First-principles data

formula & symmetry & case & theory & remark & result \\
\hline
calcium rhodium arsenide (Ca$_2$Rh$_2$As) & P$\bar{1}$, No. 2 & Bi replacing As (Bi$_\text{As}$), site fraction 1/6 & WC & - & DOS near E$_F$ (about ±0.4 eV) 0.400 states/eV per atom \\
SiBiTe$_3$ & - & Pb replacing Bi (Pb$_\text{Bi}$) in a sheet, site fraction 1/6 & rMS-RPBEl & doubtful & total spin moment per cell 0.500 Bohr magnetons; maximum site-projected spin moment 0.042 Bohr magnetons \\